compound, system, theory, remark, "log10(net TOF / s⁻¹) at 250 °C, without competing reactions", "log10(net TOF / s⁻¹) at 400 °C, without competing reactions", "log10(net TOF / s⁻¹) at 550 °C, without competing reactions"
a-Al2O3 with a surface OH coverage of 7.2 per nm², "reaction [C2H5S]* + MoCl5 → Cl* + [C2H5S]MoCl4 at a full inhibitor layer of ethanethiol (bound by EtSH + OH* → C2H5S* + H2O; 4.5 per nm²), supercell area 1.11 nm², p_gas = 10 Pa", transition-state theory on r²SCAN+rVV10, "not checked against measurements; from a constrained structure, not a true saddle; one patch of a glass that a learned potential made; the slab has a lower form; with estimated vibrations", 4.1, 3.3, 2.3